r2SCAN+SOC gives IrMgZn2 (I-4m2, no. 119) a density of states N(E) averaged over approximately E_F ± 0.2 eV of 0.350 states/eV per atom and an avg. Fermi velocity v_F of 6.286 10⁵ m/s.
DFT (r2SCAN) predicts that Ba2Cd2In (Immm, no. 71) has a density of states N(E) averaged over approximately E_F ± 0.2 eV of 0.734 states/eV per atom, a free-carrier plasma energy averaged over all directions of 3.385 eV and a (ρλ)_avg over directions of 20.87 10⁻¹⁶ Ω m².
hybrid DFT (HSE06) predicts that HfIn3Y2 (P4/mmm, no. 123) has a density of states N(E) averaged over approximately E_F ± 0.2 eV of 0.678 states/eV per atom.
optB88-vdW gives Ge2LaMg (P4/mmm, no. 123) (on the lattice of MgLaSn2) a density of states N(E) averaged over approximately E_F ± 0.2 eV of 0.584 states/eV per atom and an avg. Fermi velocity v_F of 6.546 10⁵ m/s.
mBEEF gives CGe4Si (I-4m2, no. 119) (at 3 GPa) a density of states N(E) averaged over approximately E_F ± 0.2 eV of 0.022 states/eV per atom.
DFT (LDA) gives TiNbGa6 (P4/mmm) a density of states N(E) averaged over approximately E_F ± 0.2 eV of 0.223 states/eV per atom.
hybrid DFT (HSE06) gives Ag3Cu (P63/mmc, no. 194) a density of states N(E) averaged over approximately E_F ± 0.2 eV of 0.256 states/eV per atom.
rMS-RPBEl predicts that Al2AuBaPt (I4mm, no. 107) has a density of states N(E) averaged over approximately E_F ± 0.2 eV of 0.570 states/eV per atom.